Calculated properties

| crystal | system | theory | remark | result |
|---|---|---|---|---|
| adsorbate-free Ge(001)-(2×1) | reaction PH2C(CH3)3(g) → PHC(CH3)3* + H* (dissociative adsorption) at the two atoms of one dimer (bare Ge and bare Ge), periodic surface cell, 2.56 nm² | r2SCAN+rVV10 | this method missed its lab check on barriers | barrier height referenced to the adsorbed state 0.89 eV; E$_{TS}$ relative to separated reactants -0.66 eV; barrier for the reverse reaction 1.09 eV |
| β-Si$_3$N$_4$(0001) slab whose surface carries 6.0 F atoms and 6.0 NH species per nm² | ligand transfer F* + AlCl(CH3)2 → CH3* + AlFCl(CH3), which hands CH3 to a top Si atom (originally bonded to 3 N and 1 F), 1.50 nm^2 surface supercell | ωB97M-V//r2SCAN+rVV10 | r2SCAN+rVV10 missed its lab check on barriers; a higher saddle may lie on the way | E(TS) − E(adsorbed state) 1.80 eV; transition state energy with respect to the separated reactants 0.89 eV; E$_{TS}$ − E$_{products}$(ads) 1.67 eV; largest cumulative energy rise from any state to a later one on the reaction and desorption pathway 1.80 eV |
| clean amorphous Al$_2$O$_3$ surface | etch step *AlF2 + HF(g) → *AlF2-F + H (on 1 O), where F is shared with Al (HF splitting its H-F bond; once the site has reacted with 2 HF), at a site with one Al that starts bonded to F at 1.67, F at 1.75, O at 1.87, O at 1.89 and O at 1.94 Å, 1.11 nm² cell | RPBE//r2SCAN+rVV10 | not checked against measurements; a barrierless path may exist; a higher saddle may lie on the way; one patch of a glass that a learned potential made; the molecule first splits at other atoms; the saddle covers only a later part of the step | E$_a$ from an intermediate 0.64 eV; TS energy relative to isolated reactants -0.46 eV |
| α-cristobalite SiO2(101) with 4.9 single silanols per nm² | etch step (*NH)Si(CH3)3 + HF(g) + H2O(g) → *NH2 + H2O(g) + SiF(CH3)3(g) (HF breaking the last Si-N back bond, with H2O as the proton's relay), 1.63 nm² cell | HSE06-D3(BJ)//r2SCAN+rVV10 | r2SCAN+rVV10 missed its lab check on barriers | E$_{act}$ (adsorbed reactants → TS) 0.88 eV; TS energy relative to isolated reactants -0.61 eV; transition-state energy relative to the adsorbed products 0.96 eV |
| clean (110)-oriented AlAs surface | reaction NH3(g) → NH2* + H* (dissociative adsorption; NH2 goes to the Al atom and H to the As atom) at two bonded surface atoms (bare Al and bare As), slab area 1.36 nm² per cell | r2SCAN+rVV10 | this method missed its lab check on barriers | E$_{act}$ (adsorbed reactants → TS) 1.90 eV; TS energy relative to isolated reactants 0.10 eV; activation energy of the backward reaction 0.49 eV |
| adatom-reconstructed clean Si(111)-2×2 | reaction PCl3(g) → PCl2* + Cl* (dissociative adsorption; PCl2 goes to the Si adatom and Cl to the Si rest atom) at an adatom and the nearest rest atom (bare Si and bare Si), periodic surface cell, 1.54 nm² | HSE06-D3(BJ)//r2SCAN+rVV10 | r2SCAN+rVV10 missed its lab check on barriers | barrier height referenced to the adsorbed state 0.29 eV; E$_{TS}$ relative to separated reactants -0.47 eV; barrier for the reverse reaction 2.54 eV; energetic span of the reaction path (largest rise from any state to a later one) 0.29 eV |
| F-terminated m-HfO$_2$($\bar{1}$11) (18.3 F nm⁻²) | ligand transfer F* + AlCl2(CH3) → Cl* + AlFCl(CH3), which hands Cl to a top Hf atom (originally bonded to 5 F and 3 O), 1.31 nm^2 surface supercell | RPBE//r2SCAN+rVV10 | r2SCAN+rVV10 missed its lab check on barriers; a higher saddle may lie on the way; a lower path may exist; other bonds change too; the barrier may be largely the molecule's release from another site; the starting site has a lower form; the surface is metastable, as it has a lower form | E(TS) − E(adsorbed state) 1.91 eV; transition state energy with respect to the separated reactants 1.96 eV; E$_a$,reverse relative to an intermediate 0.14 eV |
| otherwise hydrogen-covered silicon (110) surface | reaction Cl* + H* → HCl(g) (recombinative desorption) at two top atoms that face each other across a trough (Si-Cl and Ge-H), periodic surface cell, 1.25 nm² | HSE06-D3(BJ)//r2SCAN+rVV10 | r2SCAN+rVV10 missed its lab check on barriers | activation energy 2.71 eV; barrier for the back reaction of the adsorbed products 0.09 eV; max(E$_j$ − E$_i$) over all states i and later states j of the reaction path, including the desorbed state 2.87 eV |
| hydroxylated beta-Ga$_2$O$_3$ (010) surface with 5.8 terminal and 5.8 bridging OH groups per square nanometre | reaction O-SnBr3* + H2O → O-SnBr2(OH)* + HBr (co-reactant's ligand exchange; following O-H* + SnBr4 → O-SnBr3* + HBr; the grafted Sn is bonded to one O and two OH of the surface), periodic surface cell, 1.37 nm² | rev-vdW-DF2//r2SCAN+rVV10 | r2SCAN+rVV10 missed its lab check on barriers; a higher saddle may lie on the way; a lower path may exist; the barrier may be largely the molecule's release from another site; the products lie above the transition state; the saddle covers only part of the step | barrier height referenced to the adsorbed state 1.09 eV; E$_{TS}$ relative to separated reactants 0.30 eV; max(E$_j$ − E$_i$) over all states i and later states j of the reaction path, including the desorbed state 1.49 eV |
| otherwise bare InAs(110) | reaction Ga(CH3)2* → GaCH3* + CH3* (decomposition of an adsorbed fragment; the group's CH3 moves to a surface In atom that is bonded to its site, and its Ga atom bonds to a surface As atom that is two bonds from its site) at two bonded surface atoms (In-CH3 and As-Ga(CH3)2), periodic surface cell, 1.57 nm² | ωB97M-V//r2SCAN+rVV10 | r2SCAN+rVV10 missed its lab check on barriers | activation energy 1.19 eV; barrier for the reverse reaction 0.46 eV |
| bare TiN(100) facet | reaction SiH2I2 → SiH2I* + I* (dissociative adsorption), periodic surface cell, 1.16 nm² | r2SCAN+rVV10 | this method missed its lab check on barriers; a barrierless path may exist; its electronic state is in doubt | barrier height referenced to the adsorbed state 0.10 eV; E$_{TS}$ relative to separated reactants -2.47 eV; barrier for the reverse reaction 0.07 eV |
| clean AlN(000-1)-2×2 with Al adatoms | reaction Al(CH3)3(g) → Al(CH3)2* + CH3* (dissociative adsorption; Al(CH3)2 goes to the N rest atom and CH3 to the Al adatom) at an adatom and the nearest rest atom (bare Al and bare N), 1.00 nm² cell | HSE06-D3(BJ)//r2SCAN+rVV10 | r2SCAN+rVV10 missed its lab check on barriers | barrier height referenced to the adsorbed state 0.06 eV; E$_{TS}$ relative to separated reactants -3.83 eV |
| clean GaP(001)-(2×4) in the mixed-dimer model | reaction Ga(C2H5)3(g) → Ga(C2H5)2* + C2H5* (dissociative adsorption; Ga(C2H5)2 goes to the P atom and C2H5 to the Ga atom) at the two atoms of one dimer (bare Ga and bare P), periodic surface cell, 2.36 nm² | HSE06-D3(BJ)//r2SCAN+rVV10 | r2SCAN+rVV10 missed its lab check on barriers | barrier height referenced to the adsorbed state 0.45 eV; E$_{TS}$ relative to separated reactants -0.83 eV; barrier for the reverse reaction 0.92 eV; energetic span of the reaction path (largest rise from any state to a later one) 0.45 eV |
| otherwise H-covered 4H-SiC(000-1) with bilayer steps | reaction H(g) + F* → HF(g) (abstraction by a radical) at a surface Si atom at a step's edge, a neighbouring Si bears H, 2.62 nm² cell | ωB97M-V//r2SCAN+rVV10 | r2SCAN+rVV10 missed its lab check on barriers | barrier height referenced to the adsorbed state 1.76 eV; E$_{TS}$ relative to separated reactants 1.79 eV; barrier for the back reaction of the adsorbed products 1.24 eV; max(E$_j$ − E$_i$) over all states i and later states j of the reaction path, including the desorbed state 1.79 eV |
| OH-terminated amorphous Ta$_2$O$_5$ (4.7 OH nm⁻²) | etch step *Ta + *OH + HF(g) → *Ta-F + H2O(g) (HF turning OH into H2O), before the step the site Ta has bonds to O of 1.90, 1.90, 1.90, 2.04, 2.09 and 2.10 Å, 1.27 nm² slab cell | r2SCAN+rVV10 | not checked against measurements; a higher saddle may lie on the way; one patch of a glass that a learned potential made; other bonds change too; the saddle covers only a later part of the step; the surface is metastable, as it has a lower form | E$_{act}$ (adsorbed reactants → TS) 0.49 eV |